First-principles data

* TaNbS5 (Pmm2): MACE-MPA-0 (machine-learned potential) E_f -0.6 eV per atom
* Mn2Co4GaSi (R-3m): MACE-MPA-0 (machine-learned potential) E_f -0.4 eV per atom
* Ag2HgSnSe4 (I-42m): GGA-PBEsol E_f -0.2 eV per atom
* Cu2Hg2N (P4/mmm): DFT-LDA (remark: doubtful: it relaxed to a cell whose proportions differ from the given one's by over 8%) E_f 0.3 eV per atom